First-principles data

Within r2SCAN+U, RbCrP2O7 [No. 14] is found to have a closest P–O contact distance of 1.49 angstrom, a closest Cr–O contact distance of 1.94 angstrom and a closest Rb–O contact distance of 2.83 angstrom.
CaZn3 [Pnma] was studied in DFT (r2SCAN), where its nearest-neighbour spacing d(Zn–Zn) equals 2.55 angstrom and its closest Ca–Zn contact distance equals 2.95 angstrom.